Calculated properties

When the (100) surface of cesium thallium niobium telluride CsTl2NbTe4 (I-42m) (8.2 Å thin film) is calculated with HSE06, the E_surf is 0.1 J/m^2.
We ran PET-OMat-S (machine-learned potential) on the (110) surface of CuInSn2 intermetallic (P4/mmm) (4.5 Å thin film) and found that its E_surf is 0.4 J/m^2.